Calculated properties

r2SCAN predicts that tetragonal barium peroxide (-3% biaxial strain in the (110) plane) has a lowest optical phonon at the zone centre (negative if imaginary) of 135.9 cm⁻¹. PBEsol gives the Ti-Co-Cu compound TiCo4Cu3 (#139) (on the lattice of TiCo4Al3) a lowest optical phonon at the zone centre (negative if imaginary) of 42.27 cm⁻¹. optB88-vdW predicts that the Zr-V-W compound ZrV4W (#216) has a lowest optical phonon at the zone centre (negative if imaginary) of 140.5 cm⁻¹. PET-OMat-S (machine-learned potential) predicts that cubic Ti2MgO4 (+3% biaxial strain in the (110) plane, other dimensions held) has a lowest optical phonon at the zone centre (negative if imaginary) of 144.8 cm⁻¹. SevenNet-l3i5 (machine-learned potential) gives Ga2AlPAs2 (#119) a lowest optical phonon at the zone centre (negative if imaginary) of 85.61 cm⁻¹. HSE06 gives the Os-Pt compound OsPt2 (#164) a lowest optical phonon at the zone centre (negative if imaginary) of 80.03 cm⁻¹. r2SCAN predicts that D022 Pt3V (#139) (+1.5% uniaxial strain along [110], other dimensions held) has a lowest optical phonon at the zone centre (negative if imaginary) of 106.9 cm⁻¹. PBEsol predicts that the Mn-Rh-Pt-Ga compound MnRhPtGa (#216) (on the lattice of MnRhPtAl) has a lowest optical phonon at the zone centre (negative if imaginary) of 138.9 cm⁻¹.